Calculated properties

## CHC adlayer on the Ru(0001) surface, in-plane cell area 1.02 nm²
optB88-vdW//rev-vdW-DF2 results
remark: lies above a mixture of thinner and denser layers in rev-vdW-DF2
mean energy of formation per adsorbate from CH₄(g) and H₂(g) at 8.8 per nm²: 3.08 eV